C7H4BrF2NO in P2_12_12_1 | r²SCAN+rVV10 | minimum hydrogen–nitrogen bond distance d_min: 1.03 Å | minimum carbon–hydrogen bond distance d_min: 1.08 Å | minimum carbon–oxygen bond distance d_min: 1.23 Å | minimum carbon–fluorine bond distance d_min: 1.34 Å | shortest C–C distance: 1.38 Å | minimum carbon–bromine bond distance d_min: 1.89 Å